Calculations on Li₃PaHf₂Se₆ [C2/m] with r²SCAN yield a computed band gap of 0.00 eV.
With GW (G₀W₀@r²SCAN), we obtain for SrBr₂·6H₂O [P321] a computed band gap of 7.30 eV.
With HSE06, we obtain for Sc₆TeSe₂S₃ [C2/m] a computed band gap of 0.00 eV.
Calculations on SrNiPdO₄ [Imma] with HSE06 yield a computed band gap of 1.68 eV.
Calculations on C₄H₄CuO₆ [P2₁2₁2] with HSE06 yield a computed band gap of 4.04 eV.
Calculations on YTaN₂ [P6₃/mmc] with HSE06 yield a computed band gap of 0.00 eV.
With r²SCAN+rVV10, we obtain for RbNaNpCl₅ [C2/c] a computed band gap of 1.79 eV.
Calculations on RbCoOsP₂ [I-4m2] with HSE06 yield a computed band gap of 0.00 eV.
Calculations on Ba₂Pd₄ZnAs₃ [P-4m2] with r²SCAN yield a computed band gap of 0.00 eV.
With HSE06, we obtain for Ra(IO₃)₂ [C2/c] a computed band gap of 5.09 eV.
With HSE06, we obtain for InSb3Se6 [P21/m] a computed band gap of 0.64 eV.
Calculations on WMo₂Te₂Se₄ [P3m1] with HSE06 yield a computed band gap of 0.88 eV.